Computed values

With r2SCAN+rVV10, we obtain for one Ru adatom on the Pt(111) surface biaxially compressed by 3% a distance to the closest Pt atom at the transition state for the easiest surface hop of 2.45 Å, a hTS of the easiest hop (zero at the clean surface's outermost atom) of 1.90 Å, a Bader charge in the transition state (TS) of the easiest hop of 0.58 e and an adatom local spin magnetic moment, magnitude, by Hirshfeld analysis at the saddle of the minimum-barrier hop of 2.95 Bohr magnetons.